According to rev-vdW-DF2, NH$_{2}$ on C$_{2}$H$_{5}$-precovered Ru(0001) (5.9 C$_{2}$H$_{5}$/nm²) (supercell area of 1.02 nm²) (remark: this method missed its lab check on clean surfaces) has a formation energy (against NH3(g) and H2(g)) of -0.04 eV and a change in adsorption energy from the clean surface (positive if weaker) of 0.71 eV.
According to optB88-vdW//rev-vdW-DF2, CHCC adsorbed on Ir(100) (remark: the same calculation in rev-vdW-DF2 missed its lab check) has a formation energy (against CH4(g) and H2(g)) of 3.83 eV.
According to rev-vdW-DF2, EtCp adsorbed on Rh(100) (remark: this method missed its lab check) has a formation energy (against CH4(g) and H2(g)) of 4.18 eV.